Compound & Space group & Functional & net magnetic moment μ [μB per atom] \\
\hline
monoclinic InNbF8 & P2_1, No. 4 & r²SCAN+rVV10 & 0.0 \\
orthorhombic CrSnF7 & Cmme, No. 67 & r²SCAN+U+rVV10 & 0.0 \\